compound, space group, system, method, ΔEf [eV]
orthorhombic Rh5RuY6, Cmmm, "neutral Y antisite on the Rh site (site 1 of 3), 36-atom supercell, referenced to the pure elements", DFT-PBEsol, 2.79